Calculated properties

Q: What does r2SCAN+rVV10 give for monoclinic (P21/c) ZrO2 with Al on 3.12% and Sc on 3.12% of cation sites and compensating vacancies on 1.56% of O sites (stress-free, Zr30AlScO63 SQS supercell, one configuration)?
A: The β angle is 99.5 degrees and the average volume per cation is 34.79 Å³.

Task: estimate the r2SCAN+rVV10 result for Sr-doped monoclinic HfO2 (P21/c) with Sr on 3.12% of cation sites and charge-compensating vacancies on 1.56% of O sites (stress-free, Hf31SrO63 SQS supercell, one configuration).
Answer: β angle 99.1 degrees and average volume per cation 34.50 Å³

Task: estimate the r2SCAN+rVV10 result for monoclinic (P21/c) ZrO2 with Ta on 12.5% of the cation sites and compensating vacancies on 3.12% of the cation sites (stress-free, one quasi-random Zr27Ta4O64 cell).
Answer: β angle 99.1 degrees and average volume per cation 34.56 Å³

Q: What does r2SCAN+rVV10 give for monoclinic (P21/c) ZrO2 with Lu on 6.25% of the cation sites and compensating vacancies on 1.56% of the O sites (clamped to the polar phase's (001) plane at -2% biaxial strain, in its own lowest orientation, one quasi-random Zr30Lu2O63 cell)?
A: The β angle is 97.8 degrees, the average volume per cation is 34.20 Å³ and the average in-plane stress (positive = tensile, negative = compressive) is -9.5 GPa.

Q: What does r2SCAN+rVV10 give for La-doped m-HfO2 (space group P21/c), 6.25 cat.% La, with 1.56% compensating and 3.12% uncompensated vacancies on the O sites (stress-free, Hf30La2O61 SQS supercell, one configuration)?
A: The β angle is 98.4 degrees and the average volume per cation is 34.51 Å³.

Task: estimate the r2SCAN+rVV10 result for In-doped monoclinic HfO2 (P21/c) with In on 6.25% of cation sites and charge-compensating vacancies on 1.56% of O sites (in-plane lattice fixed to the polar phase's (001) plane at 0% biaxial strain, most stable orientation of this phase, one Hf30In2O63 special quasirandom structure).
Answer: β angle 98.7 degrees, average volume per cation 34.20 Å³ and average in-plane stress (positive = tensile, negative = compressive) -0.6 GPa

Q: What does r2SCAN+rVV10 give for Sm-doped monoclinic ZrO2 (P21/c) with Sm on 6.25% of cation sites and charge-compensating vacancies on 1.56% of O sites (stress-free, Zr30Sm2O63 SQS supercell, one configuration)?
A: The β angle is 99.1 degrees and the average volume per cation is 35.72 Å³.

Q: What does r2SCAN+rVV10 give for silicon-doped HfO2, monoclinic P21/c polymorph, 18.8% cation-site doping (stress-free, Hf26Si6O64 SQS supercell, one configuration) (remark: the monoclinic phase is strongly distorted)?
A: The β angle is 98.2 degrees and the average volume per cation is 33.00 Å³.

Task: estimate the r2SCAN+rVV10 result for titanium-doped HfO2, monoclinic P21/c polymorph, 25% cation-site doping (stress-free, Hf24Ti8O64 SQS supercell, one configuration).
Answer: β angle 99.3 degrees and average volume per cation 33.04 Å³

Task: estimate the r2SCAN+rVV10 result for monoclinic (P21/c) Hf0.5Zr0.5O2 with La on 12.5% of the cation sites, Ge on 6.25% of the cation sites and compensating vacancies on 3.12% of the O sites (stress-free, one quasi-random Hf13Zr13La4Ge2O62 cell).
Answer: β angle 98.3 degrees and average volume per cation 35.40 Å³

Q: What does r2SCAN+rVV10 give for germanium-doped ZrO2, monoclinic P21/c polymorph, 25% cation-site doping (stress-free, Zr24Ge8O64 SQS supercell, one configuration) (remark: the monoclinic phase is strongly distorted)?
A: The β angle is 96.3 degrees and the average volume per cation is 33.67 Å³.

Task: estimate the r2SCAN+rVV10 result for P21/c HfO2 with 6.25% of the cations replaced by La and 6.25% by Nb (stress-free, Hf28La2Nb2O64 SQS supercell, one configuration).
Answer: β angle 98.8 degrees and average volume per cation 34.86 Å³

Q: What does r2SCAN+rVV10 give for monoclinic (P21/c) ZrO2 with Sn on 18.8% of the cation sites (stress-free, one quasi-random Zr26Sn6O64 cell)?
A: The β angle is 98.2 degrees and the average volume per cation is 35.24 Å³.

Task: estimate the r2SCAN+rVV10 result for monoclinic HfO2, space group P21/c (coherent with the (101) plane of the polar phase at +1% biaxial strain, in its own most stable orientation) (remark: the monoclinic phase is strongly distorted).
Answer: β angle 93.0 degrees, average volume per cation 35.83 Å³ and average in-plane stress (positive = tensile, negative = compressive) 3.4 GPa

Q: What does r2SCAN+rVV10 give for monoclinic (P21/c) HfO2 with Ge on 18.8% of the cation sites (stress-free, one quasi-random Hf26Ge6O64 cell) (remark: the monoclinic phase is strongly distorted)?
A: The β angle is 97.3 degrees and the average volume per cation is 33.66 Å³.

Task: estimate the r2SCAN+rVV10 result for monoclinic (P21/c) HfO2 with Gd on 6.25% of the cation sites and Ta on 6.25% of the cation sites (stress-free, one quasi-random Hf28Gd2Ta2O64 cell).
Answer: β angle 99.1 degrees and average volume per cation 34.52 Å³

Q: What does r2SCAN+rVV10 give for Ga-doped monoclinic Hf0.5Zr0.5O2 (P21/c) with Ga on 18.8% of cation sites and charge-compensating vacancies on 4.69% of O sites (stress-free, Hf13Zr13Ga6O61 SQS supercell, one configuration)?
A: The β angle is 99.1 degrees and the average volume per cation is 33.97 Å³.

Q: What does r2SCAN+rVV10 give for monoclinic (P21/c) Hf0.5Zr0.5O2 with La on 12.5% of the cation sites and Ta on 12.5% of the cation sites (stress-free, one quasi-random Hf12Zr12La4Ta4O64 cell)?
A: The β angle is 98.4 degrees and the average volume per cation is 35.52 Å³.

Q: What does r2SCAN+rVV10 give for In-doped monoclinic HfO2 (P21/c) with In on 18.8% of cation sites and charge-compensating vacancies on 4.69% of O sites (stress-free, Hf26In6O61 SQS supercell, one configuration)?
A: The β angle is 99.0 degrees and the average volume per cation is 34.69 Å³.

Task: estimate the r2SCAN+rVV10 result for germanium-doped Hf0.5Zr0.5O2, monoclinic P21/c polymorph, 6.25% cation-site doping (in-plane lattice fixed to the polar phase's (001) plane at -3% biaxial strain, most stable orientation of this phase, one Hf15Zr15Ge2O64 special quasirandom structure).
Answer: β angle 97.2 degrees, average volume per cation 33.34 Å³ and average in-plane stress (positive = tensile, negative = compressive) -11.0 GPa

Task: estimate the r2SCAN+rVV10 result for Ba-doped monoclinic HfO2 (P21/c) with Ba on 6.25% of cation sites and charge-compensating vacancies on 3.12% of O sites (in-plane lattice fixed to the polar phase's (001) plane at +2% biaxial strain, most stable orientation of this phase, one Hf30Ba2O62 special quasirandom structure) (remark: the monoclinic phase is strongly distorted).
Answer: β angle 97.6 degrees, average volume per cation 35.10 Å³ and average in-plane stress (positive = tensile, negative = compressive) -0.1 GPa

Q: What does r2SCAN+rVV10 give for Nd-doped monoclinic ZrO2 (P21/c) with Nd on 6.25% of cation sites and charge-compensating vacancies on 1.56% of O sites (stress-free, Zr30Nd2O63 SQS supercell, one configuration)?
A: The β angle is 98.7 degrees and the average volume per cation is 35.50 Å³.

Task: estimate the r2SCAN+rVV10 result for monoclinic (P21/c) Hf0.5Zr0.5O2 with Y on 6.25% of the cation sites, compensating vacancies on 1.56% of the O sites and uncompensated vacancies on 3.12% of the O sites (stress-free, one quasi-random Hf15Zr15Y2O61 cell) (remark: an electronic state is unsure).
Answer: β angle 99.0 degrees and average volume per cation 34.96 Å³

Task: estimate the r2SCAN+rVV10 result for Mg-doped monoclinic Hf0.5Zr0.5O2 (P21/c) with Mg on 9.38% of cation sites and charge-compensating vacancies on 4.69% of O sites (stress-free, Zr15Hf14Mg3O61 SQS supercell, one configuration).
Answer: β angle 99.1 degrees and average volume per cation 34.41 Å³

Q: What does r2SCAN+rVV10 give for monoclinic (P21/c) ZrO2 with Ti on 9.38% of the cation sites (stress-free, one quasi-random Zr29Ti3O64 cell)?
A: The β angle is 99.2 degrees and the average volume per cation is 34.57 Å³.

Q: What does r2SCAN+rVV10 give for monoclinic (P21/c) ZrO2 with Dy on 18.8% of the cation sites and compensating vacancies on 4.69% of the O sites (stress-free, one quasi-random Zr26Dy6O61 cell)?
A: The β angle is 98.4 degrees and the average volume per cation is 36.05 Å³.